Computed values

## H8NC3Cl (P21/c)
vdW-DF3-opt2 results
hole conductivity effective mass (directional harmonic mean): 3.425 m₀

## C12H10CuN12 (P-1, no. 2), biaxial ε∥ = +1.5%, (001) plane
HSE06+D3(BJ) results
largest single-site spin moment (m_max): 0.749 Bohr magnetons

## BAl2N2As (P3m1, no. 156)
vdW-DF2 results
enthalpy of formation: -0.9 eV atom⁻¹

## Pb5CdSe3Te3 (P3m1), -4.5% biaxial strain in the (11-20) plane
r²SCAN results
theoretical band-gap energy: 0.5 eV

## PtZrSe3Te (Cm, no. 8), pressure: 1 GPa
r²SCAN+D3(BJ) results
cell volume per atom: 25 Å³ per atom

## CuGaO2 (Pna21), -2.4% biaxial strain in the (010) plane
GGA-PBEsol results
E_strain: 5.661 meV/atom
average in-plane normal stress (+ tensile, − compressive): -3.026 GPa

## C14H18Au2Cl4N2 (C2/m, no. 12), biaxial ε∥ = -0.75%, (001) plane
HSE06+D3 results
maximum distance from Cl to its first-shell neighbors: 2.672 Å
strain along the (001) plane normal: 0.400 %

## CaSc2HfO6 (P4/mmm)
GGA-PBEsol results
cell volume per atom: 12 Å³ per atom